Computed values

monoclinic HfO$_2$(-111) hydroxylated to 2.3 bridged and 2.3 terminal OH groups/nm², N atom (bonded to 2 C and Zr, and to Hf of the surface) of intact adsorbed ZrCp(NMe2)3, at a coverage of 0.76/nm²; r2SCAN ΔSCF on r2SCAN+rVV10 geometries (remark: not checked against measurements); N 1s core-level binding-energy shift relative to N bonded to 2 C and Zr in gaseous ZrCp(NMe2)3, averaged over 3 such atoms 0.30 eV; initial-state part of the N 1s shift (relative to N bonded to 2 C and Zr in gaseous ZrCp(NMe2)3, a mean over 3 such atoms) 1.32 eV; final-state (screening) part of the N 1s shift (relative to N bonded to 2 C and Zr in gaseous ZrCp(NMe2)3, a mean over 3 such atoms) -1.02 eV